According to r²SCAN+rVV10, Lu3O3SCl (space group R-3m) has a volume of 16 Å³/atom.